Compound & System & Functional & Remark & Site-to-site variation (1σ) in the In 3d core-level shift across the 13 sites where the atom in question is In [eV] & Site-to-site variation (1σ) in the Zn 2p core-level shift across the 11 sites where the atom in question is Zn [eV] \\
\hline
amorphous In-Ga-Zn-O (In:Ga:Zn = 1:3:2) & metal with a share of the trapped electrons at an O vacancy holding one H (charge -1; with two electrons trapped on metals) & r2SCAN ΔSCF & not checked against measurements; a learned potential made the glass; some sites may ionize in a larger cell; some sites include a lasting rearrangement of the glass; most sites are probably less stable than at charge +1 & 0.27 & 0.44 \\